Computed values

We ran r²SCAN on triclinic LiGaMo₂O₈ (space group P1̄, triclinic) (under biaxial strain of -2.4% in the (010) plane) and found that its me* is 4.81 mₑ.

When orthorhombic Li₂Sr₂CTe (space group Pmn2₁, orthorhombic) (uniaxial strain ∥ [100]: +0.8%) is calculated with GGA-PBEsol, the me* is 0.20 mₑ.

When trigonal lanthanum scandate (space group P3m1, trigonal) (at a pressure of 4.5 GPa) is calculated with GGA-PBEsol, the me* is 1.03 mₑ.

We ran GGA-PBEsol on trigonal YGa₂Al₃N₆ (space group P3m1, trigonal) (under biaxial strain of +3% in the (112̄0) plane, other dimensions fixed) and found that its me* is 0.20 mₑ.

We ran GGA-PBEsol on tetragonal YTlTe₂ (space group I4/mcm, tetragonal) and found that its me* is 0.25 mₑ.

When rhombohedral manganese phosphorus triselenide (space group R3̄, rhombohedral) ([112̄0], [11̄00] shear strain component = +4.5%) is calculated with LDA, the me* is 1.43 mₑ.

We ran MS2 on orthorhombic HfZrTi₂O₈ (space group Cmm2, orthorhombic) (uniaxial strain ∥ [100]: -1%) (remark: doubtful: the result may have an error that comes from the set-up or the analysis) and found that its me* is 1.31 mₑ.

When monoclinic HfO2 (space group P21/c) (at 3 GPa) is calculated with WC, the me* is 1.23 mₑ.

We ran vdW-DF-cx on CuBiSCl2 (space group Cmcm) and found that its me* is 0.43 mₑ.

When thortveitite (scandium disilicate) (space group C2/m, monoclinic) (under biaxial strain of -1% in the (001) plane) is calculated with GGA-PBE, the me* is 2.06 mₑ.

We ran rSCAN on rock-salt magnesium oxide (uniaxial strain ∥ [111]: -3%) and found that its me* is 0.35 mₑ.

When a sheet of GeBiInTe4 (+0.5% biaxial strain in its plane) is calculated with GGA-PBE, the me* is 0.24 mₑ.

We ran GGA-PBEsol on SiO2 (space group P6422) and found that its me* is 0.52 mₑ. In the lab, SiO2 (amorphous) shows an electron mass of 0.5 m_e (film, tunnelling effective mass, thermally grown thin oxide, Fowler-Nordheim tunnelling).

We ran r²SCAN+D3(BJ) on vacancy-ordered double perovskite cesium hexachlorostannate (uniaxial strain ∥ [001]: +1.6%) and found that its me* is 0.57 mₑ.

When Y3Sc2GaN6 (space group P3m1) is calculated with PW91, the me* is 0.29 mₑ.

When Al3GaSe6 (space group R3) is calculated with GGA-PBEsol, the me* is 0.07 mₑ.

We ran LDA on tetragonal tin(IV) fluoride (space group I4/mmm, tetragonal) (under biaxial strain of +1.6% in the (001) plane, other dimensions fixed) and found that its me* is 0.55 mₑ.

When orthorhombic SrSnSe₂ (space group Imma, orthorhombic) is calculated with GGA-PBE, the me* is 0.12 mₑ.

When an atomically thin sheet of gallium nitride is calculated with GGA-PBEsol, the me* is 0.25 mₑ.

We ran r²SCAN on rhombohedral YSc₂Al₂N₅ (space group R3m, rhombohedral) and found that its me* is 0.35 mₑ.

When monoclinic cuprous chromite (space group C2/m, monoclinic) is calculated with r²SCAN, the me* is 0.85 mₑ.

We ran GGA-PBEsol on hexagonal yttrium orthoaluminate (uniaxial strain ∥ [11̄00]: -2.4%) and found that its me* is 0.40 mₑ.

When LaSc2In2N5 (space group R3m) is calculated with GGA-PBE, the me* is 0.66 mₑ.

When orthorhombic Al₄PAs₃ (space group Pmm2, orthorhombic) (under biaxial strain of +2.25% in the (001) plane, other dimensions fixed) is calculated with GGA-PBE (remark: doubtful), the me* is 0.33 mₑ.